First-principles data

Q: What does a mean-field microkinetic model on rev-vdW-DF2 (worse than guessing on published processes) give for the Ru(dmbd)(CO)₃/purge/CH₃CH₂I/purge/H₂/purge sequence for thermal ALD of Ru on Ru(0001) (doses: 10 Pa for 2 s then 100 Pa for 10 s then 100 Pa for 10 s, with 5 s purges, dmbd: 2,3-dimethylbutadiene) (remark: this model missed its lab check; the model has no sink for the precursor's carbon, so any that stays limits growth; self-limited growth, with solid C favoured)?
A: The net number of Ru atoms deposited per unit area per cycle at 300 °C is 1.3 atoms/nm² and the net number of Ru atoms deposited per unit area per cycle at 400 °C is 2.0 atoms/nm².